DFT results

HSE06 run on H_i point defect near the interface of a-Al2O3 on a-SiO2, amorphous SiO2 layer, 3.5 Å away from interface 2, bonded to 1 oxygen when the charge is +1 and to 2 aluminum when it is -1 (remark: one site in one model; a metastable level; not converged with the cell's size; its depth differs with its charge; this method missed its lab check) finished: (+1/0) charge transition level above the a-Al2O3 VBM = 5.11 eV, energy from the +1/0 transition level up to the amorphous Al2O3 CBM = 0.33 eV, (+1/0) charge transition level above the a-SiO2 VBM = 5.60 eV, energy from the +1/0 transition level up to the amorphous SiO2 CBM = 1.88 eV